Q: What does r2SCAN give for Rb₂BaSrSb₂ (P-4m2) (remark: without LO-TO splitting)?
A: The highest Γ-point phonon frequency is 110 cm^-1.

Q: What does PET-OMat-S (machine-learned potential) give for YScInN₃ (I4mm) (remark: without LO-TO splitting)?
A: The highest Γ-point phonon frequency is 567 cm^-1.

Task: estimate the PBEsol result for Ti₂VMoN₂ (Imm2) (-3% uniaxial strain along [001], other dimensions held) (remark: without LO-TO splitting).
Answer: highest Γ-point phonon frequency 695 cm^-1

Q: What does r2SCAN give for HgBe₃S₃Se (R3m) (+1% uniaxial strain along [11-20]) (remark: without LO-TO splitting)?
A: The highest Γ-point phonon frequency is 645 cm^-1.